First-principles data

Task: estimate the ωB97M-V/SMD//B3LYP-D4 result for the wet-etch step in which aqueous F⁻ breaks the Si-Ge bond of the SiGe cluster model SiH2F-GeH3 (associative pathway, 3 additional explicit waters, etchant concentration 1 mol/L) (remark: this method missed its lab check; ωB97M-V's barriers for Ge and SiGe are far above those from measured etch rates).
Answer: gas-phase electronic part of the Gibbs energy barrier at 25 °C 33.0 kJ/mol, continuum solvation part of the Gibbs energy barrier at 25 °C 12.2 kJ/mol, zero-point part of the Gibbs energy barrier at 25 °C -8.1 kJ/mol, thermal enthalpy part of the Gibbs energy barrier at 25 °C 0.7 kJ/mol and entropic (-TΔS) part of the Gibbs energy barrier at 25 °C -3.6 kJ/mol

Task: estimate the ωB97M-V/SMD//B3LYP-D4 result for the splitting of the germanium model compound GeH2(GeH3)-GeH3 at the Ge-Ge bond by the OH⁻ anion in water (reactants plus 6 explicit H2O, etchant conc. 1 M, direct non-adduct route) (remark: this method missed its lab check; ωB97M-V's barriers for Ge and SiGe are far above those from measured etch rates).
Answer: gas-phase electronic part of the Gibbs energy barrier at 25 °C 12.8 kJ/mol, continuum solvation part of the Gibbs energy barrier at 25 °C 50.9 kJ/mol, zero-point part of the Gibbs energy barrier at 25 °C -5.5 kJ/mol, thermal enthalpy part of the Gibbs energy barrier at 25 °C 1.4 kJ/mol and entropic (-TΔS) part of the Gibbs energy barrier at 25 °C 49.0 kJ/mol

Q: What does ωB97M-V/SMD//B3LYP-D4 give for the aqueous cleavage of the Si-O bond of Si(OH)F2-OSi(OH)3 (a cluster model of SiO2) by F⁻ with NH4⁺ (3 further explicit waters, etchant at 1 mol/L, its parts already together, associative path) (remark: this method missed its lab check)?
A: The gas-phase electronic part of the Gibbs energy barrier at 25 °C is 114.9 kJ/mol, the continuum solvation part of the Gibbs energy barrier at 25 °C is -50.4 kJ/mol, the zero-point part of the Gibbs energy barrier at 25 °C is -7.4 kJ/mol, the thermal enthalpy part of the Gibbs energy barrier at 25 °C is -7.5 kJ/mol and the entropic (-TΔS) part of the Gibbs energy barrier at 25 °C is 17.5 kJ/mol.

Task: estimate the ωB97M-V/SMD//B3LYP-D4 result for the aqueous cleavage of the Hf-O bond of Hf(OH)F2-OHf(OH)3 (a cluster model of HfO2) by H2O2 (keeping its O-O bond) (3 further explicit waters, etchant at 1 mol/L, a path on which the metal first binds the new group) (remark: this method missed its lab check; the metal has fewer neighbors than in many solids, so may react far more easily than its film; the metal may hold too few waters; ωB97M-V's barriers on metals are below measured ones; forms with a further bridge, which can be much lower, were left out).
Answer: gas-phase electronic part of the Gibbs energy barrier at 25 °C 121.0 kJ/mol, continuum solvation part of the Gibbs energy barrier at 25 °C -50.6 kJ/mol, zero-point part of the Gibbs energy barrier at 25 °C -3.9 kJ/mol, thermal enthalpy part of the Gibbs energy barrier at 25 °C -1.4 kJ/mol and entropic (-TΔS) part of the Gibbs energy barrier at 25 °C 2.4 kJ/mol